First-principles data

[MACE-MPA-0 (machine-learned potential)] A15 V3Ge, niobium atom occupying a germanium lattice site, 1-in-8 replacement: substitutional energy = 1.6 eV
[r2SCAN+rVV10] Rh5GaS8 (F222), selenium atom occupying a sulfur lattice site (next to 1 Ga and 3 Rh), 1-in-16 replacement: substitutional energy = 0.5 eV